Computed values

tin at the Σ9 (221)[1-10] symmetric tilt grain boundary in fcc gold (1 solute atom per 0.77 nm²) was studied in DFT-r2SCAN (remark: not checked against measurements), where its solute segregation energy at the fracture surface, lowest-energy site of both surfaces, relative to a substitutional site in bulk Au (negative means attraction to the surface) equals -1.00 eV.